[PBEsol] Nb2 Ta9(110) surface (C2/m, no. 12), 8.9 Å film: E_vac − EF = 4.2 eV